Simulation summary

According to DFT-r2SCAN, Cs3(BH4)(B12H12) in P23 (remark: has imaginary modes) has a most imaginary phonon frequency of -79 cm-1 and a highest phonon frequency of 2646 cm-1.

At the DFT-r2SCAN level, LiMg2RuH7 in P63/mmc (remark: has imaginary modes) shows a most imaginary phonon frequency of -102 cm-1 and a highest phonon frequency of 1973 cm-1.